Computed values

[r²SCAN] Mo2W3Ta3 in #38, Nb_Ta center (next to 2 Mo, 2 Ta and 4 W), 1 out of 12: length of lattice vector a = 4.533 Å, unit cell dimension b = 9.070 Å, c lattice constant = 6.404 Å, average distance from the impurity site to the 8 nearest atoms = 2.772 Å, per-atom volume change ΔV/V_0 = 0.009 %
[HSE06] TiK2O3 in #63, Sr_K center, 1 out of 12: length of lattice vector a = 10.04 Å, unit cell dimension b = 6.930 Å, c lattice constant = 5.479 Å, average distance from the impurity site to the 5 nearest atoms = 2.533 Å, per-atom volume change ΔV/V_0 = -0.603 %
[r²SCAN] Pd2Ta in #71, Pt_Pd center, 1 out of 18: length of lattice vector a = 2.878 Å, unit cell dimension b = 3.840 Å, c lattice constant = 8.444 Å, average distance from the impurity site to the 12 nearest atoms = 2.807 Å, per-atom volume change ΔV/V_0 = 0.123 %
[r²SCAN] MoTaN in #129, Ag_Mo center, dopant: Ag, 12.5%: length of lattice vector a = 3.060 Å, c lattice constant = 7.962 Å, mean dopant–nearest-neighbour distance = 2.417 Å, per-atom volume change ΔV/V_0 = 0.727 %
[HSE06] Cd3O2Cl2 in #14: length of lattice vector a = 6.482 Å, unit cell dimension b = 6.758 Å, c lattice constant = 6.705 Å, density = 5.539 g/cc, average nearest-neighbour interatomic distance = 2.314 Å, conventional-cell β = 116.0 degrees
[r²SCAN] ordered WGe0.8Si1.2 in #107, Mo_W center (next to 4 Ge and 6 Si), dopant: Mo, 20%: length of lattice vector a = 3.256 Å, c lattice constant = 39.79 Å, average distance from the impurity site to the 10 nearest atoms = 2.649 Å, per-atom volume change ΔV/V_0 = -0.063 %
[r²SCAN] FeLiC2O6 in #148, N_O center, 1 out of 24 (remark: not the ground state): length of lattice vector a = 4.634 Å, c lattice constant = 14.97 Å, mean dopant–nearest-neighbour distance = 1.315 Å, per-atom volume change ΔV/V_0 = 0.318 %
[r²SCAN] Ru3Ta2Si2 in #160: length of lattice vector a = 4.236 Å, c lattice constant = 20.67 Å